{"compound": "Ga on Al's site near the interface of amorphous Al2O3 on amorphous InGaZn4O7", "system": "5.2 Å into the amorphous Al2O3 from interface 1, at a site bonded to 4 O", "method": "DFT-r2SCAN", "remark": "one site in one model; shallow levels aren't counted", "most stable charge state over the full EF range of the a-InGaZn4O7 bandgap [e]": 0.00}
{"compound": "Ti_Zn + H near the interface of amorphous HfO2 on amorphous InGaZn4O7", "system": "within non-crystalline InGaZn4O7, 2.0 Å from interface no. 1", "method": "DFT-HSE06", "remark": "one site in one model; shallow levels aren't counted", "most stable charge state over the full EF range of the a-InGaZn4O7 bandgap [e]": 3}